Simulation summary

Ni₃Sn (space group P6₃/mmc), Sn-site Bi (Bi_Sn), substituted fraction x = 1/6
functional: DFT (PBEsol)
remark: doubtful: the average over energy may be far from the value at the Fermi level itself, and can even change the other way
density of states within about 0.4 eV of the Fermi level: 0.826 states/eV per atom

Sr2Cu4GeAs3 (space group C222), Hf substituting for Sr, 1 in 6
functional: GAM
density of states within about 0.4 eV of the Fermi level: 0.250 states/eV per atom

Ba3Pb5 (space group Cmcm), Ag substituting for Pb (11-fold site), 1 in 20
functional: DFT (PBEsol)
density of states within about 0.4 eV of the Fermi level: 0.535 states/eV per atom

TiVW₄N₆ (space group Pm), neutral N vacancy (Vac_N) (site 1 of 6), 24 atoms per supercell
functional: r2SCAN+SOC
density of states within about 0.4 eV of the Fermi level: 0.316 states/eV per atom

RuCuCo₂Al₄ (space group I4/mmm), neutral antisite Cu on the Ru sublattice (Cu_Ru), 32 atoms per supercell
functional: vdW-DF2
density of states within about 0.4 eV of the Fermi level: 0.442 states/eV per atom

TiPtIn (space group P-62m)
functional: BEEF-vdW
density of states within about 0.4 eV of the Fermi level: 0.694 states/eV per atom
spin polarisation near the Fermi level: 15.03 %
largest spin moment on one atom: 0.344 μB

MnAu₂Al (space group P6₃/mmc), neutral antisite Al on the Mn sublattice (Al_Mn), 32 atoms per supercell
functional: WC
density of states within about 0.4 eV of the Fermi level: 0.348 states/eV per atom
spin polarisation near the Fermi level: -24.60 %
net spin moment of the cell: 30.33 μB
largest spin moment on one atom: 4.186 μB

In3Ga2PSb4 (space group Imm2)
functional: WC
density of states within about 0.4 eV of the Fermi level: 0.063 states/eV per atom

PdCo₂NiGe₂ (space group P3m1), Ni-site Pt (Pt_Ni), substituted fraction x = 1/6
functional: DFT (PBEsol)
density of states within about 0.4 eV of the Fermi level: 0.757 states/eV per atom
spin polarisation near the Fermi level: -11.72 %
largest spin moment on one atom: 0.437 μB

CaLaPdCu (space group F4̄3m), La-site Ba (Ba_La), substituted fraction x = 1/8
functional: hybrid DFT (HSE06)
density of states within about 0.4 eV of the Fermi level: 0.538 states/eV per atom

magnetite (Fe3O4) (space group Fd-3m)
functional: OFR2
density of states within about 0.4 eV of the Fermi level: 0.718 states/eV per atom
spin polarisation near the Fermi level: -52.42 %
largest spin moment on one atom: 3.949 μB
expt.: ordered moment 4 μB (powder, for Fe, 298 K, A (tetrahedral) site, room temperature uncertain)

Ru₂Cl₅I (space group Amm2), Ru-site Sn (Sn_Ru), substituted fraction x = 1/8
functional: DFT (r2SCAN)
density of states within about 0.4 eV of the Fermi level: 0.575 states/eV per atom

YZr₃Al₈ (space group P3m1), neutral antisite Zr on the Al sublattice (Zr_Al) (site 1 of 4), 36 atoms per supercell
functional: WC
density of states within about 0.4 eV of the Fermi level: 0.504 states/eV per atom

MoRu₆Co₃ (space group P3m1), Ru-site Au (Au_Ru) (site 4 of 6), dopant: Au, 16.7%
functional: rVV10
density of states within about 0.4 eV of the Fermi level: 1.094 states/eV per atom
spin polarisation near the Fermi level: -6.81 %
net spin moment of the cell: 3.457 μB
largest spin moment on one atom: 1.356 μB

Mo₃Ru (space group Pm3̄n), Ru-site Ag (Ag_Ru), substituted fraction x = 1/8
functional: r2SCAN+SOC
density of states within about 0.4 eV of the Fermi level: 1.012 states/eV per atom

Ca₃Ag₂Al₇ (space group R3̄m)
functional: r2SCAN-L
density of states within about 0.4 eV of the Fermi level: 0.382 states/eV per atom

HfZr12Al3 (space group P4/mmm)
functional: vdW-DF3-opt2
density of states within about 0.4 eV of the Fermi level: 1.102 states/eV per atom

cubic potassium copper trifluoride, neutral Cu vacancy (V_Cu), 40 atoms per supercell
functional: r2SCAN+rVV10
density of states within about 0.4 eV of the Fermi level: 0.307 states/eV per atom

USn₃ (space group P4/mmm), neutral U vacancy (V_U), 32 atoms per supercell
functional: DFT (PBEsol)
density of states within about 0.4 eV of the Fermi level: 1.547 states/eV per atom
spin polarisation near the Fermi level: 10.38 %
largest spin moment on one atom: 1.979 μB

Ca₆Zn₅Ga (space group C2/m), Zn-site Al (Al_Zn) (site 2 of 3), substituted fraction x = 1/15
functional: DFT (r2SCAN)
density of states within about 0.4 eV of the Fermi level: 0.547 states/eV per atom

Co₂Ni₂GeSi₃ (space group Pm), Co-site Ir (Ir_Co) (10-fold site), substituted fraction x = 1/8
functional: hybrid DFT (HSE06)
density of states within about 0.4 eV of the Fermi level: 0.186 states/eV per atom

Sr₂Cu₄ZnSi₃ (space group P4̄m2)
functional: SG4
density of states within about 0.4 eV of the Fermi level: 0.425 states/eV per atom

Hf₂Zr₄CN₅ (space group Pmmm), N-site S (S_N) (site 1 of 3), substituted fraction x = 1/20
functional: DFT (r2SCAN)
density of states within about 0.4 eV of the Fermi level: 0.311 states/eV per atom

La₂Au₂Cu₃Pt (space group Cm)
functional: DFT (r2SCAN)
density of states within about 0.4 eV of the Fermi level: 0.420 states/eV per atom
energy of mixing from LaAuCu2 and LaAuPt2 in the Cmcm structure: -63.98 meV/atom